formula & space group & functional & remark & formation energy [eV per atom] \\
\hline
VWSe$_4$ & P$\bar{6}$m2 & PBE+D3(BJ) & - & -0.62 \\
Nb3Al3C5 & P63/mmc & DFT-PBEsol & - & -0.32 \\
Hf$_3$W$_3$Al$_2$C$_4$ & P3m1 & SCAN & - & -0.49 \\
ordered PbS$_{0.5}$Se$_{0.5}$ & Pmn2$_1$ & DFT (LDA) & - & -0.67 \\
La2CrNiO6 & R-3 & DFT-PBEsol & - & -2.56 \\
SnHfSi$_2$O$_8$ & Pmmm & DFT-r2SCAN & doubtful: it includes the strain energy of another functional's geometry & -2.62 \\
HfTi$_2$IrSi$_4$ & Pm & SCAN & doubtful: it includes the strain energy of another functional's geometry & -0.64 \\
Ge$_2$BiGa$_3$Se$_8$ & C222 & DFT-PBE & - & -0.23 \\